Calculated properties

r2SCAN meta-GGA run on Ga1 Ir1 Ru1 V1 (F-43m) finished: volume-normalised absorption cross-section of a small spherical particle in water over 400–700 nm = 6.6 μm²/μm³, volume-normalised absorption cross-section of a small spherical particle in water over 700–1350 nm = 1.9 μm²/μm³
HSE06 hybrid DFT run on SrZnNpO5 (C2/c) finished: calculated E_gap = 3.65 eV
r2SCAN+rVV10 run on Na2UPu2S6 (C2/m) finished: on-site magnetic moment m_U = 1.94 μB, on-site magnetic moment m_Pu = 4.71 μB
r2SCAN meta-GGA run on ScCuZn4 (Pmma) finished: ρλ along the worst axis = 19.0 ×10⁻¹⁶ Ω m²
HSE06 hybrid DFT run on Ag1 Cu1 F2 S2 Sr2 (P-4m2) finished: calculated minimum direct band gap = 2.48 eV, bandgap calculated with spin–orbit coupling (SOC) = 2.46 eV
r2SCAN+rVV10 run on CuGaCOCl4 (P-1) finished: electric field gradient Vzz at Cu = -4.92 ×10²¹ V/m², EFG asymmetry parameter η at the Cu site = 0.18, Cu NQCC (absolute value) = 26.2 MHz, Cu NQR frequency ν_NQR (highest line) = 13.2 MHz, electric field gradient Vzz at Ga = -4.28 ×10²¹ V/m², EFG asymmetry parameter η at the Ga site = 0.23
r2SCAN shifted to the HSE06 gap run on Ag1 Cu1 F2 Se2 Sr2 (P-4m2) finished: calculated optical absorption onset relative to Eg = 0.04 eV, photon energy hν at the 10 per micron onset of direct absorption = 3.72 eV, α at 589 nm (direct transitions only) = 0.00 per μm, ideal solar cell efficiency for a 0.5 μm thick absorber with direct absorption only = 16.9 %
r2SCAN+U run on Cu1 Mg30 O32 Sr1 (P4/mmm) finished: avg. Bader vol. (Sr) = 13.1 Å3, avg. Bader vol. (Cu) = 8.8 Å3, avg. Bader vol. (Mg) = 4.5 Å3, avg. Bader vol. (O) = 14.2 Å3